Calculated properties

- tetragonal Ag5Pd4 (space group #139), (001) face, 7.9 Å thick layer: DFT (PBEsol) (remark: doubtful) density of states within about 0.2 eV of the Fermi energy 0.635 states/eV per atom
- trigonal CdYbGe (space group #157), neutral Cd antisite on the Ge site (next to 6 Cd and 3 Yb), 27-atom supercell: DFT (PBEsol) (remark: doubtful) density of states within about 0.4 eV of the Fermi energy 4.705 states/eV per atom
- rhombohedral Co7Ti4Ge3Si3 (space group #160), substitutional Cu impurity at the Co site (12-fold site), site fraction 1/14: DFT (LDA) (remark: doubtful: it includes the strain energy of another functional's geometry) substitution energy 1.15 eV
- InGa2Al3P6 (space group C2), (100) surface, 11.7 Å film: hybrid DFT (HSE06) γ_surf 0.90 J/m^2